{"formula": "Sc2Au2ZnCu", "sg": "I4/mmm", "xc": "r²SCAN", "volume [Å³ per atom]": 17.0}
{"formula": "Ra4TeSeF4", "sg": "Cmmm", "xc": "r²SCAN", "formation energy [eV per atom]": -3.28}
{"formula": "Bi2InTe4Cl", "sg": "C2/m, no. 12", "xc": "r²SCAN", "bulk modulus [GPa]": 24}
{"formula": "In5GaP4Sb2", "sg": "P3m1, no. 156", "xc": "r²SCAN", "lattice constant a [Å]": 4.271, "lattice constant c [Å]": 21.10, "density [g/cm³]": 5.037, "mean distance to the nearest neighbour [Å]": 2.559}
{"formula": "BeZn3SeTe3", "sg": "Pmm2, no. 25", "xc": "PBEsol+SOC", "mean electron effective mass [electron masses]": 0.13}
{"formula": "TaCu2", "sg": "I4/mmm", "xc": "r²SCAN", "volume [Å³ per atom]": 13.7}
{"formula": "Sc5InN6", "sg": "Pmmm, no. 47", "xc": "AM05", "calculated band gap [eV]": 0.36}
{"formula": "NiCu2Zn", "sg": "Fm-3m", "xc": "HISS", "density of states within about 0.2 eV of the Fermi level [states/eV per atom]": 0.282, "mean Fermi velocity [10⁵ m/s]": 11.48, "elastic constant C11 [GPa]": 136.8, "elastic constant C12 [GPa]": 145.1, "elastic constant C44 [GPa]": 104.3}
{"formula": "Ag2HgSiS2Se2", "sg": "Fmm2, no. 42", "xc": "PBEsol", "volume [Å³ per atom]": 23.4}
{"formula": "VW3", "sg": "P4/mmm, no. 123", "xc": "RPA@r2SCAN", "energy relative to the Fm-3m structure [meV/atom]": -6.98}
{"formula": "A15 vanadium-gallium", "case": "+5.4% shear, axes [110] and [001]", "xc": "r²SCAN", "density of states within about 0.2 eV of the Fermi level [states/eV per atom]": 1.540, "energy relative to the unstrained cell [meV/atom]": 1.573, "shear stress [GPa]": 1.175}
{"formula": "Mg3ZnTi2O8", "sg": "R-3m, no. 166", "xc": "PBEsol", "hole mass (harmonic mean over directions) [m_e]": 1.493, "shear modulus (Hill average) [GPa]": 75.77, "Young's modulus (Hill average) [GPa]": 197.1, "elastic constant C11 [GPa]": 273.7, "elastic constant C12 [GPa]": 113.7}
{"formula": "HgGeTe", "sg": "P3m1", "xc": "LDA", "density of states within about 0.4 eV of the Fermi level [states/eV per atom]": 0.211}
{"formula": "Li4BaAs2", "sg": "R-3m, no. 166", "xc": "PBEsol", "elastic constant C13 [GPa]": 12.05, "elastic constant C33 [GPa]": 86.07, "elastic constant C44 [GPa]": 24.04, "Poisson's ratio (Hill average)": 0.184, "longitudinal speed of sound in a polycrystal [km/s]": 4.580, "transverse speed of sound in a polycrystal [km/s]": 2.849}
{"formula": "TiMoSi3C5", "sg": "P3m1", "xc": "HSEsol", "density of states within about 0.2 eV of the Fermi level [states/eV per atom]": 0.214}
{"formula": "AgCr4NiS8", "sg": "F-43m", "xc": "PET-OMat-S (machine-learned potential)", "bulk modulus [GPa]": 73}
{"formula": "SrMgO2", "sg": "P4/nmm, no. 129", "xc": "rigid-ion Morse (force field)", "remark": "without LO-TO splitting", "highest zone-center phonon frequency [cm⁻¹]": 675}
{"formula": "Hg2Zn3SSe4", "sg": "R3m", "case": "+3.6% biaxial strain in the (11-20) plane, other dimensions held", "xc": "Stillinger-Weber (force field)", "lowest optical phonon at the zone centre (negative if imaginary) [cm⁻¹]": 34.68}
{"formula": "rock-salt SrO", "sg": "Fm-3m", "xc": "HSE12s", "calculated band gap [eV]": 5.01, "experimental value": "band gap = 6.0 eV (NaCl type, approximate)"}
{"formula": "ZnAlAsSe", "sg": "R3m, no. 160", "xc": "PBEsol+D3(BJ)", "bulk modulus [GPa]": 70}
{"formula": "V3S5Se", "sg": "Cm, no. 8", "xc": "rVV10", "remark": "without LO-TO splitting", "highest zone-center phonon frequency [cm⁻¹]": 429}
{"formula": "rock-salt cadmium selenide", "xc": "PBEsol", "bulk modulus [GPa]": 72, "experimental value": "bulk modulus = 74 GPa (6-coordinate, high-pressure phase)"}
{"formula": "Sr4GeSn", "sg": "R-3m", "xc": "LDA", "remark": "doubtful: the gap is so narrow that the bands may be inverted", "hole mass (harmonic mean over directions) [m_e]": 0.449}
{"formula": "CsLuO2", "sg": "P63/mmc, no. 194", "xc": "PBEsol", "static dielectric constant": 18.3}